Calculated properties

compound  symmetry  method  remark  result
ZrCo₅ intermetallic  #191  MACE-MPA-0 (machine-learned potential)  without LO-TO splitting  highest zone-center phonon 302 cm-1
vanadium gallium nitride (V₃GaN)  #63  DFT (PBEsol)  -  computed band gap 0.0 eV